{"compound": "gas-phase ligand-exchange reaction RuH(O)F₃ + BH₃ → RuH₂(O)F₂ + BH₂F", "method": "ωB97X-D3(BJ)", "remark": "a species has a lower, rearranged form", "Ru-H distance (new bond in the first product) [Å]": 1.57, "Ru-H Mayer bond order (new bond in the first product)": 0.88, "Hirshfeld charge on the Ru in the first product [e]": 0.75}